First-principles data

Task: estimate the LC-ωPBE result for α-V2O5 (space group Pmmn) (on the r2SCAN+rVV10 structure).
Answer: computed electronic band gap 8.69 eV
When V2O5 (Pmmn) is measured, the band gap is 2.2 eV (indirect).

Task: estimate the r²SCAN0 result for CsDyCdSe$_{3}$ (space group Cmcm) (on the r2SCAN+rVV10 structure) (remark: 4f levels left out).
Answer: computed electronic band gap 4.05 eV
When it is measured, the band gap is 2.51 eV (single crystal, (001) face).

Q: What does MS2 give for CaF2 (space group Fm-3m)?
A: The computed electronic band gap is 7.65 eV.
When CaF2 (Fm-3m) is measured, the band gap is 12.0 eV (fluorite).

Q: What does B3LYP give for Sm$_{4}$GaSbS$_{9}$ (space group Aea2) (remark: 4f levels left out)?
A: The computed electronic band gap is 3.50 eV.
When it is measured, the band gap is 2.23 eV (orthorhombic).